formula  space group  case  functional  combined contribution of all oxygen atoms to the net spin magnetisation [electrons]  combined contribution of all rhodium atoms to the net spin magnetisation [electrons]  combined contribution of all titanium atoms to the net spin magnetisation [electrons]
rutile TiO2  P42/mnm  Rh on Ti's site, charge +1, spin 1, about Cs symmetry  r²SCAN on HSE06 geometries  1.01  1.02  -0.03